First-principles data

formula, system, method, result
reactant complex of the gas-phase abstraction Ru(CH3)Cp(CO)2 + H → Ru(CH2)Cp(CO)2 + H2, doublet, ωB97X-D3(BJ), C-H distance (bond that the reaction breaks) 1.10 Å; C-H Mayer bond order (bond that the reaction breaks) 0.97; H-H distance (bond that the reaction forms) 3.18 Å; H-H Mayer bond order (bond that the reaction forms) 0.00
gaseous SiH2(CH3)2, -, PBE0-D3(BJ), C-H distance 1.09 Å; Si-C distance 1.87 Å; Si-H distance 1.49 Å
reactant complex of the gas-phase abstraction Ru(C2H5)Cp(CO)2 + OH → Ru(C2H4)Cp(CO)2 + H2O, doublet, ωB97X-D3(BJ), C-H distance (bond that the reaction breaks) 1.10 Å; C-H Mayer bond order (bond that the reaction breaks) 0.97; O-H distance (bond that the reaction forms) 5.06 Å; O-H Mayer bond order (bond that the reaction forms) 0.00
gas-phase abstraction Cu(iPr-amd) + OH → Cu(CH3CH(CH3)NC(CH3)NC(CH3)CH3) + H2O, "iPr-amd: N,N'-diisopropylacetamidinate", ωB97X-D3(BJ), C-H distance (reacting bond in the first reactant) 1.11 Å; C-H Mayer bond order (reacting bond in the first reactant) 0.90; Hirshfeld charge on the Cu in the first reactant 0.36 e; Hirshfeld charge on the C at the reaction site in the first reactant -0.01 e
product complex of the gas-phase abstraction Cu(acac)2 + OH → Cu(CH3C(O)CHC(CH2)O)(acac) + H2O, triplet; acac: acetylacetonate, ωB97X-D3(BJ), C-H distance (bond that the reaction breaks) 2.89 Å; C-H Mayer bond order (bond that the reaction breaks) 0.00; O-H distance (bond that the reaction forms) 0.97 Å; O-H Mayer bond order (bond that the reaction forms) 1.01
gas-phase abstraction Ir(acac)(CO)2 + NH2 → Ir(CH3C(O)CHC(CH2)O)(CO)2 + NH3, acac: acetylacetonate, ωB97X-D3(BJ), C-H distance (reacting bond in the first reactant) 1.10 Å; C-H Mayer bond order (reacting bond in the first reactant) 0.95; Hirshfeld charge on the Ir in the first reactant 0.09 e; Hirshfeld charge on the C at the reaction site in the first reactant -0.11 e
gas-phase abstraction Ru(EtCp)2 + CH3 → Ru(cyclo[C(CH2CH2)CHCHCHCH])(EtCp) + CH4, -, ωB97X-D3(BJ), C-H distance (reacting bond in the first reactant) 1.10 Å; C-H Mayer bond order (reacting bond in the first reactant) 0.97; Hirshfeld charge on the Ru in the first reactant 0.30 e; Hirshfeld charge on the C at the reaction site in the first reactant -0.12 e
gaseous CH2C(NH2)NH2, -, PBE0-D3(BJ), C-H distance 1.08 Å; C-C distance 1.34 Å; C-N distance 1.39 Å; N-H distance 1.01 Å
gas-phase abstraction from Ga(CH3)3 by CH3 to form Ga(CH2)(CH3)2 and CH4, -, ωB97X-D3(BJ), C-H distance (reacting bond in the first reactant) 1.10 Å; C-H Mayer bond order (reacting bond in the first reactant) 0.95; Hirshfeld charge on the Ga in the first reactant 0.52 e; Hirshfeld charge on the C at the reaction site in the first reactant -0.29 e
gaseous CHFCl, name: chlorofluoromethyl radical, ωB97X-D3(BJ), C-H distance 1.085 Å; C-F distance 1.332 Å; C-Cl distance 1.701 Å; Cl-C-F angle 115 degrees; Cl-C-H angle 117 degrees; F-C-H angle 114 degrees
the gas-phase reaction Al(CH3CH(CH3)O)(CH3)2 + Si(O)(OSiH3)3 → Al(CH3CH(CH2)O)(CH3)2 + Si(OH)(OSiH3)3, "second reactant: a molecular model of a non-bridging oxygen, which is an Si-O radical; surface modeled: silica", ωB97X-D3(BJ), C-H distance (reacting bond in the first reactant) 1.10 Å; C-H Mayer bond order (reacting bond in the first reactant) 0.97; Hirshfeld charge on the Al in the first reactant 0.61 e; Hirshfeld charge on the C at the reaction site in the first reactant -0.12 e
reactant complex of the gas-phase abstraction Mo(N(CH3)2)4 + H → Mo(CH3NCH2)(N(CH3)2)3 + H2, doublet, ωB97X-D3(BJ), C-H distance (bond that the reaction breaks) 1.10 Å; C-H Mayer bond order (bond that the reaction breaks) 0.95; H-H distance (bond that the reaction forms) 2.03 Å; H-H Mayer bond order (bond that the reaction forms) 0.00
the product complex of the gas-phase reaction CH3CH2SH + Si(O)(OSiH3)3 → CH3CHSH + Si(OH)(OSiH3)3, "doublet; second reactant: a molecular model of a non-bridging oxygen, which is an Si-O radical; surface modeled: silica", ωB97X-D3(BJ), C-H distance (bond that the reaction breaks) 2.15 Å; C-H Mayer bond order (bond that the reaction breaks) 0.10; O-H distance (bond that the reaction forms) 0.97 Å; O-H Mayer bond order (bond that the reaction forms) 0.89
transition state of the gas-phase abstraction Rh(Me-amd)(CO)2 + H → Rh(CH3NC(CH2)NCH3)(CO)2 + H2, "doublet path; Me-amd: N,N'-dimethylacetamidinate", ωB97X-D3(BJ), C-H distance (breaking bond) 1.34 Å; C-H Mayer bond order (breaking bond) 0.49; H-H distance (forming bond) 0.95 Å; H-H Mayer bond order (forming bond) 0.51
gas-phase abstraction TS for AlH(CH3)2 + H → AlH(CH2)(CH3) + H2, doublet path, ωB97X-D3(BJ), C-H distance (breaking bond) 1.33 Å; C-H Mayer bond order (breaking bond) 0.49; H-H distance (forming bond) 0.97 Å; H-H Mayer bond order (forming bond) 0.46
reactant complex of the gas-phase abstraction Ru(chd)(CO)3 + OH → Ru(cyclo[CH2CHCHCHCHCH])(CO)3 + H2O, "doublet; chd: 1,3-cyclohexadiene", ωB97X-V, C-H distance (bond that the reaction breaks) 1.10 Å; C-H Mayer bond order (bond that the reaction breaks) 0.93; O-H distance (bond that the reaction forms) 4.48 Å; O-H Mayer bond order (bond that the reaction forms) 0.00
the transition state of the gas-phase abstraction Ru(CH2CHCHCH2)(PhEt) + CH3 → Ru(cyclo[C(CHCH3)CHCHCHCHCH])(CH2CHCHCH2) + CH4, doublet path; PhEt: ethylbenzene, ωB97X-D3(BJ), C-H distance (breaking bond) 1.30 Å; C-H Mayer bond order (breaking bond) 0.53; C-H distance (forming bond) 1.40 Å; C-H Mayer bond order (forming bond) 0.52
the reactant complex of the gas-phase abstraction Ru(EtCp)(dmpd) + OH → Ru(cyclo[C(CHCH3)CHCHCHCH])(dmpd) + H2O, "doublet; dmpd: 2,4-dimethylpentadienyl", ωB97X-D3(BJ), C-H distance (bond that the reaction breaks) 1.10 Å; C-H Mayer bond order (bond that the reaction breaks) 0.92; O-H distance (bond that the reaction forms) 2.26 Å; O-H Mayer bond order (bond that the reaction forms) 0.00
gaseous CH3CH2I, -, PBE0-D3(BJ), C-H distance 1.09 Å; C-C distance 1.51 Å; C-I distance 2.15 Å
gas-phase reaction Al(CH3)3 + Si(O)(OSiH3)3 → Al(CH2)(CH3)2 + Si(OH)(OSiH3)3, "second reactant: a molecular model of a non-bridging oxygen, which is an Si-O radical; surface modeled: silica", ωB97X-D3(BJ), C-H distance (reacting bond in the first reactant) 1.10 Å; C-H Mayer bond order (reacting bond in the first reactant) 0.94; Hirshfeld charge on the Al in the first reactant 0.59 e; Hirshfeld charge on the C at the reaction site in the first reactant -0.32 e
the reactant complex of the gas-phase abstraction Ni(EtCp)2 + OH → Ni(cyclo[C(CHCH3)CHCHCHCH])(EtCp) + H2O, doublet, ωB97X-D3(BJ), C-H distance (bond that the reaction breaks) 1.10 Å; C-H Mayer bond order (bond that the reaction breaks) 0.92; O-H distance (bond that the reaction forms) 2.89 Å; O-H Mayer bond order (bond that the reaction forms) 0.00
gas-phase abstraction MoO2(acac)2 + H → MoO2(CH3C(O)CHC(CH2)O)(acac) + H2, acac: acetylacetonate, ωB97X-D3(BJ), C-H distance (reacting bond in the first reactant) 1.10 Å; C-H Mayer bond order (reacting bond in the first reactant) 0.95; Hirshfeld charge on the Mo in the first reactant 0.93 e; Hirshfeld charge on the C at the reaction site in the first reactant -0.11 e
gas-phase abstraction Sc(MeCp)3 + H → Sc(cyclo[C(CH2)CHCHCHCH])(MeCp)2 + H2, -, ωB97X-D3(BJ), C-H distance (reacting bond in the first reactant) 1.10 Å; C-H Mayer bond order (reacting bond in the first reactant) 0.96; Hirshfeld charge on the Sc in the first reactant 0.42 e; Hirshfeld charge on the C at the reaction site in the first reactant -0.11 e
reactant complex (RC) for Si(CH3)3(OCH3) + Si(O)(OSiH3)3 → Si(CH3)3(OCH2) + Si(OH)(OSiH3)3 in the gas phase, "doublet; second reactant: a molecular model of a non-bridging oxygen, which is an Si-O radical; surface modeled: silica", ωB97X-D3(BJ), C-H distance (bond that the reaction breaks) 1.10 Å; C-H Mayer bond order (bond that the reaction breaks) 0.96; O-H distance (bond that the reaction forms) 2.99 Å; O-H Mayer bond order (bond that the reaction forms) 0.00
the transition state of the gas-phase abstraction Ir(MeCp)(chd) + H → Ir(cyclo[CH2CHCHCHCHCH])(MeCp) + H2, "doublet path; chd: 1,3-cyclohexadiene", ωB97X-D3(BJ), C-H distance (breaking bond) 1.30 Å; C-H Mayer bond order (breaking bond) 0.52; H-H distance (forming bond) 0.98 Å; H-H Mayer bond order (forming bond) 0.44